Computed values

r²SCAN+D3(BJ) run on monoclinic CuBr3 (C2/m, #12) (remark: doubtful: the cells may differ in a second way, such as a distortion that only some of them made, so their differences needn't come from the stated change; without LO-TO splitting) finished: highest phonon wavenumber at q = 0 (without LO–TO splitting) = 250 cm^-1
QSGW run on rhombohedral AuSbF6 (R-3, #148) finished: computed VBM–CBM gap = 5.2 eV
PBEsol run on orthorhombic ordered In0.4Al0.6Sb (Imm2, #44) (remark: doubtful) finished: ⟨ε∞⟩ = 13.92, directionally averaged lattice thermal conductivity κL at room temperature = 11.96 W m⁻¹ K⁻¹, average κL at room temperature (isotopically pure) = 12.02 W m⁻¹ K⁻¹, isotropically averaged refractive index n(λ → ∞) = 3.731
HSEsol+SOC run on hexagonal Ta2RhAl3 (P63/mmc, #194) finished: volume = 15 Å3/atom
PET-OMat-S (machine-learned potential) run on Cd3Te2Se (Cm) finished: volume = 34 Å3/atom
HSE06 run on orthorhombic Ni5Pb (Cmmm, #65) (remark: doubtful: it relaxed to a cell whose proportions differ from the given one's by over 8%) finished: magnetic moment = 0.7 Bohr magnetons per atom
LDA run on tetragonal Rb2GeF4Br2 (I4/mmm, #139) finished: E_f = -2.4 eV per atom
PBEsol run on orthorhombic In2Ga3BP6 (Pmm2, #25) finished: minimum optical phonon frequency ω_min at the Γ point (imaginary modes negative) = 48.49 cm^-1